{"formula": "AlInSe4Sr", "sg": "P4/nbm", "xc": "HSE06", "ΔHf [eV per atom]": -1.3}
{"formula": "BCSi2Zr6", "sg": "C2/m", "xc": "vdW-DF-cx", "density of states within about 0.2 eV of the Fermi energy [states/eV per atom]": 0.723}
{"formula": "C3Hf2Nb2", "sg": "C2/m", "xc": "PET-MAD-S 1.6 (machine-learned potential)", "average volume per atom [Å^3/atom]": 13}
{"formula": "TaW5", "sg": "P4/mmm", "case": "+2% biaxial (001) strain at constant perpendicular cell length", "xc": "r2SCAN", "avg. NN distance rNN [Å]": 2.791, "shortest bond length from Ta to its first coordination sphere [Å]": 2.830, "maximum first-shell bond length around tantalum [Å]": 2.830}
{"formula": "ordered Cd2Ge0.5Si0.5O4", "sg": "P2/m", "case": "same cell size and shape as Cd4SnSiO8", "xc": "PBEsol", "me* [mₑ]": 0.14}
{"formula": "FeNiPdPt", "sg": "P2/m", "xc": "MACE-MPA-0 (machine-learned potential)", "lowest ω_opt(Γ) (< 0 if imaginary) [cm^-1]": 69.42}
{"formula": "Mn3Cu5", "sg": "P2/m", "xc": "PBEsol", "ΔHf [eV per atom]": 0.2}
{"formula": "chromium gallium carbide MAX phase", "sg": "P63/mmc", "case": "(0001) plane strained biaxially by -3%", "xc": "LDA", "calculated energy gap [eV]": 0.0, "experiment": "unstrained Cr2GaC (Cr2AlC type, P63/mmc): band gap = 0 eV (a metal, no gap)"}
{"formula": "C2N2Te2", "sg": "P212121", "case": "external pressure of 4 GPa", "xc": "rev-vdW-DF2", "me* [mₑ]": 1.20}
{"formula": "Ba2GaPd4Zn3", "sg": "P-4m2", "xc": "SCAN", "density of states within about 0.2 eV of the Fermi energy [states/eV per atom]": 0.446}
{"formula": "K6AsBi", "sg": "P-6m2", "case": "+0.5% biaxial strain in the (10-10) plane", "xc": "SevenNet-l3i5 (machine-learned potential)", "average volume per atom [Å^3/atom]": 43}
{"formula": "O4WY", "sg": "I41/a", "case": "external pressure of 6 GPa", "xc": "PBEsol", "average volume per atom [Å^3/atom]": 12}
{"formula": "Hg2Pb2Se5Sn", "sg": "I4mm", "xc": "N12", "ΔHf [eV per atom]": -0.3}
{"formula": "C2H4N2S2", "sg": "P21/c", "xc": "DD-RSH-CAM+SOC", "calculated energy gap [eV]": 4.5}
{"formula": "Cs2PbTe2", "sg": "Ibam", "xc": "PBEsol", "ΔHf [eV per atom]": -0.8}
{"formula": "carbon dioxide-III", "sg": "Cmce", "xc": "rVV10", "me* [mₑ]": 0.71}